First-principles data

orthorhombic BeSiN2 [Pna21, orthorhombic], substitutional Cr impurity at the Si site, 1 in 8 / DFT-PBEsol (remark: doubtful) / computed max. energy gap near EF: 1.535 eV